First-principles data

compound & symmetry & method & formation energy from the elements [eV/atom] \\
\hline
Ag1 Cu1 In2 S2 Se2 & P1 & PET-OMAD-S (machine-learned potential) & -0.42 \\
Ag1 Ge1 S2 Se1 & C2/m & HSE06+D3(BJ) & -0.21 \\